| Compound | Symmetry | System | Method | Surface energy σ [J m⁻²] |
|---|---|---|---|---|
| hexagonal ZnSc3N2 | P63/mmc, no. 194 | (10-11) facet | r²SCAN | 1.39 |